First-principles data

crystal & symmetry & case & functional & remark & axial ⁴⁷Ti hyperfine coupling b (A∥ = a + 2b) [MHz] \\
\hline
monoclinic HfO2 & P21/c & S on O's site next to Ti on Hf's site, charge -1, spin 1/2, on the O site with 3 Hf at a mean 2.08 Å, about C1 symmetry, nucleus: Ti with 5 O at 1.91 to 2.20 Å and 1 S at 2.31 Å, part of the defect and with the most spin & PBEsol on HSE06 geometries & transition-metal guests' couplings missed their lab check; the orbital term is left out, and may be large & 14.5 \\
hafnon (HfSiO$_{4}$) & - & Ti atom occupying a Hf lattice site adjacent to a F atom occupying an O lattice site, charge -1, spin 1, about Cs symmetry, nucleus: Ti with 7 O at 2.11 to 2.36 Å, part of the defect and with the most spin & PBEsol on HSE06 geometries & transition-metal guests' couplings missed their lab check; the orbital term is left out, and may be large & -5.26 \\
diamond-cubic Ge & Fd$\bar{3}$m, #227 & Ti interstitial defect, at the measured lattice, charge +1, spin 3/2, about Td symmetry, nucleus: Ti with 10 Ge at 2.57 to 2.88 Å, part of the defect and with the most spin & r2SCAN on HSE06 geometries & transition-metal guests' couplings missed their lab check; the orbital term is left out, and may be large; in a test radical the isotropic part was over 25% off the all-electron value & 0.00 \\